DFT results

ordered Si₀.₅Ge₀.₅O₂ (space group No. 65) | DFT (PBEsol) | directionally averaged hole effective mass (harmonic mean) 1.252 m0
zinc-blende gallium phosphide (space group No. 216) | DFT (PBE) | directionally averaged hole effective mass (harmonic mean) 0.213 m0; vs lab value: hole mass = 0.67 m_e (sphalerite)
AlBNP (space group No. 156) | DFT (LDA) | directionally averaged hole effective mass (harmonic mean) 0.404 m0
wurtzite cadmium selenide (space group No. 186) | DFT (r2SCAN) | directionally averaged hole effective mass (harmonic mean) 0.271 m0; vs lab value: hole mass = 0.6 m_e (density-of-states)